First-principles data

ScBC (P63/mmc, #194)
functional: r2SCAN meta-GGA
remark: metallic, and in good metals electrons carry most of the heat
carrier thermal conductivity at 300 K according to the Wiedemann–Franz law: 110 W m⁻¹ K⁻¹
bulk modulus divided by modulus of rigidity: 1.03
v_l: 11.2 km s⁻¹
v_t: 7.32 km s⁻¹
mean acoustic wave velocity: 8.03 km s⁻¹
T_D: 1152 K
κ_min: 3.3 W m⁻¹ K⁻¹

Ti2Ni (I4/mmm, #139)
functional: r2SCAN meta-GGA
remark: metallic, and in good metals electrons carry most of the heat
carrier thermal conductivity at 300 K according to the Wiedemann–Franz law: 37 W m⁻¹ K⁻¹
bulk modulus divided by modulus of rigidity: 2.33
v_l: 6.35 km s⁻¹
v_t: 3.32 km s⁻¹
mean acoustic wave velocity: 3.71 km s⁻¹
T_D: 454 K
κ_min: 1.2 W m⁻¹ K⁻¹

MgVRu2 (P4/mmm, #123)
functional: r2SCAN meta-GGA
remark: metallic, and in good metals electrons carry most of the heat
carrier thermal conductivity at 300 K according to the Wiedemann–Franz law: 44 W m⁻¹ K⁻¹
bulk modulus divided by modulus of rigidity: 2.04
v_l: 6.03 km s⁻¹
v_t: 3.29 km s⁻¹
mean acoustic wave velocity: 3.67 km s⁻¹
T_D: 452 K
κ_min: 1.2 W m⁻¹ K⁻¹

PtCd (P4/mmm, #123)
functional: r2SCAN meta-GGA
remark: metallic, and in good metals electrons carry most of the heat
carrier thermal conductivity at 300 K according to the Wiedemann–Franz law: 200 W m⁻¹ K⁻¹
bulk modulus divided by modulus of rigidity: 2.96
v_l: 3.92 km s⁻¹
v_t: 1.89 km s⁻¹
mean acoustic wave velocity: 2.13 km s⁻¹
T_D: 246 K
κ_min: 0.65 W m⁻¹ K⁻¹

Sr2Ir2GaSi (P4mm, #99)
functional: r2SCAN meta-GGA
remark: metallic, and in good metals electrons carry most of the heat
carrier thermal conductivity at 300 K according to the Wiedemann–Franz law: 21 W m⁻¹ K⁻¹
bulk modulus divided by modulus of rigidity: 1.23
v_l: 3.54 km s⁻¹
v_t: 2.21 km s⁻¹
mean acoustic wave velocity: 2.43 km s⁻¹
T_D: 254 K
κ_min: 0.54 W m⁻¹ K⁻¹

CsCl-type TiBe
functional: r2SCAN meta-GGA
remark: metallic, and in good metals electrons carry most of the heat
carrier thermal conductivity at 300 K according to the Wiedemann–Franz law: 33 W m⁻¹ K⁻¹
bulk modulus divided by modulus of rigidity: 1.57
v_l: 8.00 km s⁻¹
v_t: 4.69 km s⁻¹
mean acoustic wave velocity: 5.20 km s⁻¹
T_D: 667 K
κ_min: 1.8 W m⁻¹ K⁻¹

YScGe2 (Amm2, #38)
functional: r2SCAN meta-GGA
remark: metallic, and in good metals electrons carry most of the heat
carrier thermal conductivity at 300 K according to the Wiedemann–Franz law: 26 W m⁻¹ K⁻¹
bulk modulus divided by modulus of rigidity: 1.50
v_l: 5.55 km s⁻¹
v_t: 3.30 km s⁻¹
mean acoustic wave velocity: 3.65 km s⁻¹
T_D: 394 K
κ_min: 0.89 W m⁻¹ K⁻¹

TiRh2Pd (P4/mmm, #123)
functional: r2SCAN meta-GGA
remark: metallic, and in good metals electrons carry most of the heat
carrier thermal conductivity at 300 K according to the Wiedemann–Franz law: 53 W m⁻¹ K⁻¹
bulk modulus divided by modulus of rigidity: 1.90
v_l: 6.15 km s⁻¹
v_t: 3.42 km s⁻¹
mean acoustic wave velocity: 3.81 km s⁻¹
T_D: 469 K
κ_min: 1.2 W m⁻¹ K⁻¹

Ta3Nb (Fm-3m, #225)
functional: r2SCAN meta-GGA
remark: metallic, and in good metals electrons carry most of the heat
carrier thermal conductivity at 300 K according to the Wiedemann–Franz law: 46 W m⁻¹ K⁻¹
bulk modulus divided by modulus of rigidity: 3.37
v_l: 4.32 km s⁻¹
v_t: 1.99 km s⁻¹
mean acoustic wave velocity: 2.24 km s⁻¹
T_D: 255 K
κ_min: 0.67 W m⁻¹ K⁻¹
experiment: Nb0.25Ta0.75 (alloy, Im-3m): Debye temperature = 260 K

Hf2ZrCu (P4/mmm)
functional: r2SCAN meta-GGA
remark: metallic, and in good metals electrons carry most of the heat
carrier thermal conductivity at 300 K according to the Wiedemann–Franz law: 15 W m⁻¹ K⁻¹
bulk modulus divided by modulus of rigidity: 2.23
v_l: 4.14 km s⁻¹
v_t: 2.19 km s⁻¹
mean acoustic wave velocity: 2.45 km s⁻¹
T_D: 270 K
κ_min: 0.65 W m⁻¹ K⁻¹

Hf2Zr2C3 (C2/m)
functional: r2SCAN meta-GGA
remark: metallic, and in good metals electrons carry most of the heat
carrier thermal conductivity at 300 K according to the Wiedemann–Franz law: 31 W m⁻¹ K⁻¹
bulk modulus divided by modulus of rigidity: 1.37
v_l: 6.24 km s⁻¹
v_t: 3.80 km s⁻¹
mean acoustic wave velocity: 4.19 km s⁻¹
T_D: 511 K
κ_min: 1.3 W m⁻¹ K⁻¹

Zr3C2S (P63/mmc, #194)
functional: r2SCAN meta-GGA
remark: metallic, and in good metals electrons carry most of the heat
carrier thermal conductivity at 300 K according to the Wiedemann–Franz law: 38 W m⁻¹ K⁻¹
bulk modulus divided by modulus of rigidity: 1.43
v_l: 7.64 km s⁻¹
v_t: 4.60 km s⁻¹
mean acoustic wave velocity: 5.09 km s⁻¹
T_D: 618 K
κ_min: 1.6 W m⁻¹ K⁻¹

Zr4C3N (Pm-3m)
functional: r2SCAN meta-GGA
remark: metallic, and in good metals electrons carry most of the heat
carrier thermal conductivity at 300 K according to the Wiedemann–Franz law: 42 W m⁻¹ K⁻¹
bulk modulus divided by modulus of rigidity: 1.31
v_l: 8.50 km s⁻¹
v_t: 5.23 km s⁻¹
mean acoustic wave velocity: 5.77 km s⁻¹
T_D: 735 K
κ_min: 1.9 W m⁻¹ K⁻¹

V3ZnC2 (P63/mmc, #194)
functional: r2SCAN meta-GGA
remark: metallic, and in good metals electrons carry most of the heat
carrier thermal conductivity at 300 K according to the Wiedemann–Franz law: 19 W m⁻¹ K⁻¹
bulk modulus divided by modulus of rigidity: 1.44
v_l: 7.81 km s⁻¹
v_t: 4.69 km s⁻¹
mean acoustic wave velocity: 5.19 km s⁻¹
T_D: 697 K
κ_min: 1.9 W m⁻¹ K⁻¹

HfZrAsP (P-6m2)
functional: r2SCAN meta-GGA
remark: metallic, and in good metals electrons carry most of the heat
carrier thermal conductivity at 300 K according to the Wiedemann–Franz law: 28 W m⁻¹ K⁻¹
bulk modulus divided by modulus of rigidity: 1.66
v_l: 5.55 km s⁻¹
v_t: 3.21 km s⁻¹
mean acoustic wave velocity: 3.57 km s⁻¹
T_D: 397 K
κ_min: 0.93 W m⁻¹ K⁻¹

YZr3N4 (Pm-3m, #221)
functional: r2SCAN meta-GGA
remark: metallic, and in good metals electrons carry most of the heat
carrier thermal conductivity at 300 K according to the Wiedemann–Franz law: 43 W m⁻¹ K⁻¹
bulk modulus divided by modulus of rigidity: 1.48
v_l: 8.11 km s⁻¹
v_t: 4.84 km s⁻¹
mean acoustic wave velocity: 5.35 km s⁻¹
T_D: 685 K
κ_min: 1.8 W m⁻¹ K⁻¹

Nb4SiC3 MAX phase
functional: r2SCAN meta-GGA
remark: metallic, and in good metals electrons carry most of the heat
carrier thermal conductivity at 300 K according to the Wiedemann–Franz law: 14 W m⁻¹ K⁻¹
bulk modulus divided by modulus of rigidity: 1.86
v_l: 7.77 km s⁻¹
v_t: 4.34 km s⁻¹
mean acoustic wave velocity: 4.84 km s⁻¹
T_D: 619 K
κ_min: 1.7 W m⁻¹ K⁻¹

CoGe2 (Fm-3m)
functional: r2SCAN meta-GGA
remark: metallic, and in good metals electrons carry most of the heat
carrier thermal conductivity at 300 K according to the Wiedemann–Franz law: 39 W m⁻¹ K⁻¹
bulk modulus divided by modulus of rigidity: 3.42
v_l: 5.02 km s⁻¹
v_t: 2.30 km s⁻¹
mean acoustic wave velocity: 2.60 km s⁻¹
T_D: 316 K
κ_min: 0.90 W m⁻¹ K⁻¹

Ta5N6 (P63/mcm, #193)
functional: r2SCAN meta-GGA
remark: metallic, and in good metals electrons carry most of the heat
carrier thermal conductivity at 300 K according to the Wiedemann–Franz law: 5.3 W m⁻¹ K⁻¹
bulk modulus divided by modulus of rigidity: 1.73
v_l: 6.36 km s⁻¹
v_t: 3.63 km s⁻¹
mean acoustic wave velocity: 4.03 km s⁻¹
T_D: 540 K
κ_min: 1.5 W m⁻¹ K⁻¹

LaAuZn2Si (Imm2)
functional: r2SCAN meta-GGA
remark: metallic, and in good metals electrons carry most of the heat
carrier thermal conductivity at 300 K according to the Wiedemann–Franz law: 36 W m⁻¹ K⁻¹
bulk modulus divided by modulus of rigidity: 2.07
v_l: 4.33 km s⁻¹
v_t: 2.35 km s⁻¹
mean acoustic wave velocity: 2.62 km s⁻¹
T_D: 291 K
κ_min: 0.70 W m⁻¹ K⁻¹

CaYTeSe (R3m, #160)
functional: r2SCAN+rVV10
remark: metallic, and in good metals electrons carry most of the heat
r²SCAN Wiedemann-Franz electronic thermal conductivity κ_el at 300 K: 17 W m⁻¹ K⁻¹
bulk modulus divided by modulus of rigidity: 1.61
v_l: 4.64 km s⁻¹
v_t: 2.70 km s⁻¹
mean acoustic wave velocity: 3.00 km s⁻¹
T_D: 297 K
κ_min: 0.62 W m⁻¹ K⁻¹

Y2BC2 (I4/mmm, #139)
functional: r2SCAN meta-GGA
remark: metallic, and in good metals electrons carry most of the heat
carrier thermal conductivity at 300 K according to the Wiedemann–Franz law: 25 W m⁻¹ K⁻¹
bulk modulus divided by modulus of rigidity: 2.90
v_l: 6.03 km s⁻¹
v_t: 2.93 km s⁻¹
mean acoustic wave velocity: 3.29 km s⁻¹
T_D: 402 K
κ_min: 1.1 W m⁻¹ K⁻¹

Mn3Pt (P-4m2, #115)
functional: r2SCAN meta-GGA
remark: metallic, and in good metals electrons carry most of the heat
carrier thermal conductivity LσT at 300 K calculated with PBEsol: 8.2 W m⁻¹ K⁻¹
bulk modulus divided by modulus of rigidity: 1.97
v_l: 4.46 km s⁻¹
v_t: 2.45 km s⁻¹
mean acoustic wave velocity: 2.74 km s⁻¹
T_D: 333 K
κ_min: 0.87 W m⁻¹ K⁻¹

D1a WNi4
functional: r2SCAN meta-GGA
remark: metallic, and in good metals electrons carry most of the heat
carrier thermal conductivity at 300 K according to the Wiedemann–Franz law: 28 W m⁻¹ K⁻¹
bulk modulus divided by modulus of rigidity: 2.49
v_l: 5.74 km s⁻¹
v_t: 2.94 km s⁻¹
mean acoustic wave velocity: 3.29 km s⁻¹
T_D: 436 K
κ_min: 1.3 W m⁻¹ K⁻¹